First-principles data

[r²SCAN-D4/SMD//B3LYP-D4] the aqueous cleavage of the Si-Si bond of SiH2F-SiH3 (a cluster model of silicon) by water (helped by H3PO4), 3 further explicit waters, etchant at 1 mol/L, associative path (remark: this method missed its lab check): ΔG of the reactant complex vs. separated reactants (25 °C) = 26.6 kJ mol⁻¹, activation free energy ΔG‡ from the isolated reactants to TS1 at 25 °C (H transfer with formation of the Si-O bond) = 86.6 kJ mol⁻¹, Gibbs free energy of the first intermediate (adduct) relative to the separated reactants at 25 °C = 56.3 kJ mol⁻¹, ΔG(separated reactants → Int2) at 25 °C, with the bond cleaved and a new substituent on the central atom = 82.1 kJ mol⁻¹, G(product complex) − G(separated reactants) at 25 °C = -82.1 kJ mol⁻¹
[DFT (r2SCAN)] In-Ga-Zn oxide (amorphous, 1:4:1 metal atomic ratio), Zn atom (bonded to 4 O; 3.92 Å from the defect) at interstitial H (charge -1; as a hydroxyl; nearest metals Ga at 2.3 Å, Ga at 2.5 Å, Ga at 2.5 Å, Ga at 2.9 Å and In at 3.3 Å) (remark: not checked against measurements; a learned potential made the glass; metals trap two of the electrons, and in HSE06 such forms are almost never as stable as charge +1; includes a lasting rearrangement of the glass; without the cell's charged background, about 0.2 eV higher per unit of positive charge; with the core hole its sign may differ): ΔEB(Zn 1s, initial state) with respect to the pristine-film Zn average = -0.03 eV, initial-state chemical shift of the Zn 1s XPS binding energy from the same atom's defect-free value = -0.01 eV
[DFT (r2SCAN)] interstitial O in non-crystalline In-Zn oxide of metal ratio In:Zn = 1:1, mean value over the sites (remark: a learned potential made the glass; not checked against measurements; it may sooner change its charge at most sites; a lower hop is often missed): lowest single-hop barrier (charge 0, the O-O bond passes to another pair of O) = 1.13 eV
[DD-r²SCAN] wurtzite GaN (P63mc), Li on Ga's site next to O on N's site, net spin 2 μB at charge +1 and 1 μB at charge 0 (remark: from an extrapolated curve; such values missed their lab check): energy released on relaxing charge state +1 from the equilibrium geometry of charge state 0 to its own = 0.59 eV, Huang–Rhys S of the final charge state +1 after a vertical transition at the geometry of charge state 0 = 15
[HSE06 ΔSCF on r²SCAN geometries] amorphous In-Ga-Zn oxide (In:Ga:Zn = 2:1:3), O atom (neighbours Zn at 1.98 Å (which has 3 O), In at 2.09 Å (5 O), In at 2.18 Å (6 O), In at 2.18 Å (4 O); 2.59 Å from the defect) at an O vacancy holding one H (charge +1; as H on metal; the missing O was bonded to 2 In and 2 Zn; nearest metals Zn at 1.8 Å, In at 2.0 Å, In at 2.5 Å, Zn at 2.7 Å and In at 3.5 Å) (remark: not checked against measurements; a learned potential made the glass; without the cell's charged background, about 0.2 eV higher per unit of positive charge): EB(O 1s) − ⟨EB(O 1s, defect-free film)⟩ = 0.11 eV
[DFT (PBEsol)] interstitial N at the Σ3 (112)[1-10] symmetric tilt grain boundary in L12 Al3Sc, 1.64 nm² per solute atom (remark: not checked against measurements; on the faces it's nearly two separate defects; may depend strongly on the coverage; the cut leaves faces that lie above the crystal's plain ones): Rice-Wang strengthening energy per solute atom (positive = strengthening, negative = embrittling), solute in its most stable site on either fracture surface = -0.24 eV
[TASK on r²SCAN geometries] Ia-3 In2O3 with 4.8×10²⁰ Sc atoms/cm³ occupying 1.56% of the In positions, periodically repeated neutral dopants, site with 6 O neighbors and point symmetry 2, r2SCAN lattice constants of the pristine host, no SOC (remark: not checked against measurements; another form is close in energy, and other methods may prefer it): doped-to-undoped conduction band velocity ratio at the filling level for one electron per dopant, corrected for supercell band folding = 0.99, retained spectral weight (unfolded conduction band, at the level for 1 electron/dopant) = 99 %, Sc-projected weight of the conduction band at the EF expected for one electron per dopant = 0.2 %, wavefunction weight of the undoped conduction band on the replaced atom, at the nominal Fermi level for one electron per impurity atom = 0.9 %
[PBEsol (partly with r²SCAN force constants) + T-matrix and Boltzmann transport] rhombohedral GaInO4Zn (R3m), aluminum on the indium site (Al_In), ordered model, charge q = 0, n_def = 1×10²⁰ cm⁻³ (remark: the same calculation in r2SCAN missed its lab check; the real, disordered material conducts heat much less well): mean inverse phonon lifetime at 1 THz from defect-induced force-constant changes alone = 0.071 ns⁻¹, mean inverse phonon lifetime at 1.5 THz from defect-induced force-constant changes alone = 0.37 ns⁻¹
[binary-encounter-Bethe (BEB) theory on G0W0 levels//ωB97X-D3(BJ)] gaseous GeO, name: germanium monoxide (remark: not checked against measurements): ⟨σ_ion v⟩ for Maxwellian electrons at kT_e = 2 eV = 1.3e-16 m³/s, ⟨σ_ion v⟩ for Maxwellian electrons at kT_e = 3 eV = 1.1e-15 m³/s, ⟨σ_ion v⟩ for Maxwellian electrons at kT_e = 5 eV = 7.4e-15 m³/s, ⟨σ_ion v⟩ for Maxwellian electrons at kT_e = 10 eV = 3.7e-14 m³/s
[DFT (r2SCAN)] beta-Si3N4 (P63/m), P on Si's site next to P on Si's site, net spin 1 μB at charge +1 and 0 μB at charge 0, in a metastable form at charge 0 (remark: one charge is never the lowest (negative U); such energies were too low in their lab check): photon energy of vertical emission on electron capture at charge +1, if radiative = 1.12 eV, optical ionization energy (vertical) for electron detrapping from charge 0 = 3.91 eV, Eem^vert (h⁺ capture, initial q = 0) = 1.08 eV, vertical photoionization energy for hole emission from charge state +1 = 3.87 eV
[rev-vdW-DF2//r²SCAN+rVV10] bare Ru(10-10) following chlorine adsorption, 8.7 × 10¹⁴ cm⁻² Cl added, removal of one surface atom as Ru(g), cell area 0.92 nm² (remark: not checked against measurements; an upper bound; r2SCAN+rVV10's magnetism here may be an artefact): removal energy at the easiest site found, with any ligands taken from the surface = 7.71 eV
[HISS] V_Ga near the interface of Al2SiO5 with the (0001) face of GaN, 4.1 Å deep in GaN from interface 2, the N-polar (000-1) face of GaN in contact with Al2SiO5, 4-fold N coordinated (remark: one site in one model; the defect moves or rebonds away from this site; includes a wider rearrangement of the stack; not converged with the cell's size; an unsure charge correction; the same calculation in HSE06 missed its lab check): effective correlation energy U for defect charge q = +3 = 0.14 eV
[PBE0-D3(BJ) on r²SCAN+rVV10 geometries] GeSe (amorphous), reaction Ge-Ge + HCl → Ge-Cl + H-Ge of one molecule with one Ge-Ge bond, d(Ge–Ge) = 2.6 Å, site selected for a low-lying TS, attacked Ge (3 Se + 1 Ge), leaving Ge (2 Se + 1 Ge, at 92° and 93° to the bond) (remark: not checked against measurements; a learned potential made the glass): pre-reactive complex energy relative to the separated reactants (free molecule and empty glass) = -0.06 eV
[LC-ωPBE] a Ge dangling bond (backed by two Ge and one O) near the interface of GeO2 on Ge(001), 0.9 Å into the Ge from interface 1, total charge 0, reaction: Ge• + HF → Ge-F + H (remark: one path at one site in one model; not checked against measurements): EIS − E(DB⁰) − E(HF, gas) = -0.02 eV, reaction energy at infinite separation of reactants and products = 1.17 eV
[DFT (PBEsol)] tetragonal Al3V (I4/mmm), D0₂₂, shear (010)/[100], all other stress components relaxed: shear component of the Cauchy stress at an imposed shear strain of 1.4% = 1.97 GPa, shear component of the Cauchy stress at an imposed shear strain of 3.5% = 4.90 GPa, shear component of the Cauchy stress at an imposed shear strain of 7% = 9.59 GPa, shear component of the Cauchy stress at an imposed shear strain of 10.5% = 13.9 GPa, shear component of the Cauchy stress at an imposed shear strain of 14% = 17.5 GPa, shear component of the Cauchy stress at an imposed shear strain of 17.5% = 20.6 GPa
[hybrid DFT (HSE06)] 4H-CSi, nitrogen–nitrogen complex (N_i–N_i), most favourable atomic arrangement for each defect charge (remark: not checked against measurements): variation in defect formation energy with Fermi level at the top of the valence band, charge state -2, isotropic volume change of -1.5% = 419 meV, variation in defect formation energy with Fermi level at the top of the valence band, charge state -2, isotropic volume change of +1.5% = -408 meV, formation enthalpy change of the defect in charge state -2 with -2% equibiaxial strain in the (001) plane, Fermi energy at the valence-band edge = 739 meV, formation enthalpy change of the defect in charge state -2 with +2% equibiaxial strain in the (001) plane, Fermi energy at the valence-band edge = -1081 meV, strain-induced shift in formation energy for the lowest-energy defect orientation, uniaxial stress along [100], -1% strain, q = -2, EF = E_VBM = -36 meV, strain-induced shift in formation energy for the lowest-energy defect orientation, uniaxial stress along [100], +1% strain, q = -2, EF = E_VBM = -286 meV
[DFT (r2SCAN)] ferroelectric orthorhombic HfO2, scandium–silicon complex (Sc_Hf–Si_Hf), most favourable atomic arrangement for each defect charge (remark: not checked against measurements): minimum principal component of the elastic dipole tensor, charge state -1, Fermi level at the valence band maximum (positive for expansion) = -15.6 eV, middle principal elastic dipole moment at charge -1, Fermi level at VBM (sign convention: positive expands the crystal) = 1.4 eV, most positive principal value of the elastic dipole tensor for charge state -1, Fermi level pinned at the VBM (positive for an expansive defect) = 6.8 eV
[DFT (r2SCAN)] In-Ga-Zn oxide (amorphous, 1:2:1 metal atomic ratio), 99 O atoms, defect-free, melt-quenched sample 8 (remark: not checked against measurements; a learned potential made the glass): initial-state O 1s BE shift vs. the overall O mean, averaged over the 15 atoms with 2 Ga and 1 Zn nearest neighbors = -0.12 eV, initial-state O 1s BE shift vs. the overall O mean, averaged over the 4 atoms with 2 Ga and 2 Zn nearest neighbors = 0.44 eV, initial-state O 1s core-level shift (CLS) from the mean binding energy of all O sites, averaged over the 7 with 3 Ga nearest neighbours = 0.03 eV, initial-state O 1s BE shift vs. the overall O mean, averaged over the 7 atoms with 2 In and 1 Ga nearest neighbors = -0.40 eV, initial-state O 1s BE shift vs. the overall O mean, averaged over the 5 atoms with 2 In and 2 Ga nearest neighbors = 0.16 eV, average initial-state O 1s binding energy shift of the 6 atoms coordinated by 2 In, 1 Ga and 1 Zn relative to the overall O average = -0.04 eV
[DFT (r2SCAN)] monoclinic HfO2(010) sandwiched between Mo(110) electrodes with 5.6 additional O atoms/nm², O atom (bonded to 1 Hf at 2.10 Å and 3 Mo at 2.11 to 2.29 Å; 2.2 Å from the defect's centre; 1.5 Å into the monoclinic HfO2(010) from the electrode's outer plane) at an O vacancy (1.7 Å into the monoclinic HfO2(010) from the electrode's outer plane) in a stack (remark: one small model of the interface): O Bader charge (ground state) = -1.28 e, increase in electron population on the core-hole atom from states within about 1 eV of the Fermi energy = -0.01
[DFT-LDA] AlN (wurtzite), Mg content 16.7% and Hf content 16.7% of cation sites, biaxially strained (0%) (0001) film, single Al32Mg8Hf8N48 SQS, coherent polarization reversal through the layered hexagonal phase (remark: not checked against measurements): energy barrier to polarisation reversal, ΔEb = 221.1 meV per formula unit, energy offset of the reversed-polarization state from the starting state, without dopant migration = -6.7 meV per formula unit, spontaneous polarisation along c, taken as half the switched charge = 116.4 μC cm⁻²
[LAK ΔSCF on r²SCAN geometries] In-Ga-O in the amorphous phase (In:Ga at. ratio 2:1), O atom (neighbours Ga at 1.83 Å (which has 4 O), Ga at 1.95 Å (5 O), In at 2.08 Å (6 O); 2.68 Å from the defect) at an O vacancy holding two H (charge 0; as two H on metals; the missing O was bonded to 1 In and 2 Ga; nearest metals Ga at 1.9 Å, Ga at 2.0 Å, In at 2.5 Å, In at 3.1 Å and In at 3.3 Å) (remark: not checked against measurements; a learned potential made the glass): EB(O 1s) − ⟨EB(O 1s, defect-free film)⟩ = 0.03 eV
[hybrid DFT (HSE06)] AlN, calcium–vacancy complex (Ca_Al–Vac_N), spin-polarized, total moment 1 μB at charge state -1 and 0 μB at charge state -2 (remark: such energies were too low in their lab check): optical ionization energy (vertical) for electron detrapping from charge -2 = 1.13 eV, Eem^vert (h⁺ capture, initial q = -2) = 4.47 eV
[RPBE//rev-vdW-DF2] the reaction Ru(acac)2(CO)2* + H* → Ru(acac)(CO)2* + Hacac* on Al/Ru-terminated RuAl(110), Hacac: acetylacetone (enol), acac: acetylacetonate (remark: this method puts whole depositions too far uphill): ΔE of reaction with adsorbates at infinite separation = -0.65 eV
[DFT (r2SCAN)] tetragonal O2Si (P4_12_12), α-cristobalite, uniaxial tension along [110], other stresses relaxed (remark: the structure may change to another form before the highest stress; past the first instability in r2SCAN): transverse strain along [001] at 52.5% tensile strain = -5.6 %, transverse strain along [001] at 53.8% tensile strain = -4.7 %
[B2GP-PLYP-D3(BJ)//ωB97X-D3(BJ)] gas-phase dissociative ionization e⁻ + MoO2H(iPr-amd) → MoO2(iPr-amd) + H⁺ + 2 e⁻, iPr-amd: N,N'-diisopropylacetamidinato (remark: not checked against measurements): thermodynamic threshold (T = 0 K) = 16.08 eV
[PBE0-D3(BJ) on r²SCAN+rVV10 geometries] GeSe2 (amorphous), reaction Se-Se + HCl → Se-Cl + H-Se of one molecule with one Se-Se bond, at one typical 2.35 Å bond, attacked Se bonded to 1 Se and 1 Ge, leaving Se bonded to 1 Se and 1 Ge at 96° to the bond (remark: a learned potential made the glass; the attacked bond doesn't fully break): calculated Γ–Γ gap of the periodic cell in the product configuration = 2.56 eV
[hybrid DFT (HSE06)] tetragonal O3SrTi, osmium on the titanium site (Os_Ti), net charge +2, spin quantum number 1, approx. C1 local symmetry (remark: some of the distortion may be the host's own): total spin-up minus spin-down population of the O atoms = 0.71 electrons, total spin-up minus spin-down population of the Os atoms = 1.25 electrons, total spin-up minus spin-down population of the Sr atoms = 0.01 electrons, total spin-up minus spin-down population of the Ti atoms = 0.03 electrons
[RPBE + harmonic transition-state theory on rescaled rev-vdW-DF2 geometries and vibrations] outward hopping of atomic fluorine at Si-terminated tetragonal WSi2(112), weakest-bound of 4 F adatoms per supercell (4.8 atoms/nm²), from its preferred site 2.15 to 4.3 Å below the surface to its preferred subsurface site in the top 2.15 Å, others still adsorbed (remark: not checked against measurements; metastable, as a structure with a displaced host atom lies lower): base-10 logarithm of the rate constant in s⁻¹ at 200 °C = 2.9, base-10 logarithm of the rate constant in s⁻¹ at 300 °C = 4.7, base-10 logarithm of the rate constant in s⁻¹ at 400 °C = 5.9
[DFT (r2SCAN)] sphalerite-type ZnO with In occupying 12.5% of the cation sublattice and compensating vacancies occupying 6.25% of it, 0 GPa, Zn39In6O48 quasirandom supercell, single configuration (remark: not checked against measurements): unit-cell edge length a = 4.576 angstrom
[PBEsol ΔSCF on r²SCAN+rVV10 geometries] clean W(110) surface, surface W atom (bonded to H and 10 W; level with the adsorbate-free surface's top heavy atom; one of 3 alike) beside reacted SiH2 (split into Si (on W) and 2 × H (on W)), coverage = 0.88/nm2 (remark: its lab check passed, but had no case like this; other products may be lower): binding energy of the W 4f7/2 photoemission line (zero at the Fermi level, calibrated using one measured line) = 31.18 eV, W 4f7/2 binding energy shift relative to the substrate peak = -0.21 eV
[LAK on r²SCAN geometries] a-Ga2O3, Ga atom (bonded to 4 O; 2.44 Å from the defect) at interstitial H (charge +1; as a hydroxyl; nearest metals Ga at 2.4 Å, Ga at 2.5 Å, Ga at 2.8 Å, Ga at 3.0 Å and Ga at 3.1 Å) (remark: such values missed their lab check; a learned potential made the glass; includes a lasting rearrangement of the glass): ⁷¹Ga quadrupole coupling constant (C_Q) = -13.2 MHz
[DFT (r2SCAN)] AsGa, iridium on the gallium site (Ir_Ga), spin-polarized, total moment 2 μB at charge state 0 and 3 μB at charge state -1 (remark: the spin is unsure; such energies were too low in their lab check): photon energy of vertical emission on electron capture at charge 0, if radiative = 0.13 eV, optical ionization energy (vertical) for electron detrapping from charge -1 = 0.36 eV, Eem^vert (h⁺ capture, initial q = -1) = 0.59 eV, vertical photoionization energy for hole emission from charge state 0 = 0.83 eV